Computed values

Compound; Symmetry; Case; Theory; Remark; Formation energy [eV per atom]
AuPdPtTi; I-4m2, tetragonal; -; LDA; doubtful: it includes the strain energy of another functional's geometry; -0.66
CaHfSb2; R-3m, rhombohedral; -; PET-OMat-S (machine-learned potential); -; -0.71
CoFeGeSiY; Pmn21, orthorhombic; m/n superlattice, m = 2, n = 2; r²SCAN; -; -0.57
AlCr2Mn3; P4/mmm, tetragonal; -; MS2; doubtful: it includes the strain energy of another functional's geometry; -0.08
Mn3Fe3Co2; Pmm2; 1 + 1 superlattice; GGA-PBEsol; -; -0.07
GeP2Sb2SiZn2; P1, triclinic; m/n superlattice, m = 2, n = 2; r²SCAN; -; -0.15
Au2GaMg; P63/mmc, hexagonal; -; GGA-PBEsol; -; -0.47
CHf6N; P312, trigonal; -; r²SCAN; -; -0.81